DFT results

| Compound | Symmetry | System | Theory | Remark | Result |
|---|---|---|---|---|---|
| wurtzite GaN co-doped with Mg (16.7% of cation sites) and Ta (8.33% of cation sites) | - | zero external stress, random alloy modelled by one Ga$_{36}$Mg$_8$Ta$_4$N$_{48}$ SQS | HSE06 | not checked against measurements | electromechanical coupling kt² 3.3 % |
| wurtzite GaN with Ca on 8.33% of the cation sites and Zr on 8.33% of the cation sites | - | (0001) film at 0% biaxial strain, one quasi-random Ga40Ca4Zr4N48 cell, single domain | r2SCAN+rVV10 | not checked against measurements | piezoelectric constant e33 1.14 C/m²; piezoelectric constant e31 -0.48 C/m²; piezoelectric constant e15 -0.33 C/m²; piezoelectric constant e31,f of a clamped film -0.90 C/m² |
| beta-silicon nitride | No. 176 | N vacancy paired with a P dopant on a Si site, charge -3, spin 1/2, on the N site with 3 Si at a mean 1.74 Å, about Cs symmetry, nucleus: N with 3 Si at 1.72 to 1.77 Å, 3.08 Å from the atom with the most spin, mean of 2 alike | HSE06 | its atoms moved far from the named sites | principal ¹⁴N hyperfine value (smallest in size) 13.2 MHz; principal ¹⁴N hyperfine value (middle in size) 13.4 MHz; principal ¹⁴N hyperfine value (largest in size) 18.5 MHz; core-polarization part of the isotropic ¹⁴N hyperfine coupling -1.38 MHz |
| hexagonal lanthanum oxide | No. 164 | native O interstitial, charge -2, atom: O with 6 La at 2.58 to 2.60 Å and 8 O at 2.65 to 3.07 Å, part of the defect | HSE06 ΔSCF on r2SCAN geometries | such values missed their lab check | core-level O 1s binding-energy shift (relative to the mean over O's sites in the perfect crystal) -1.30 eV |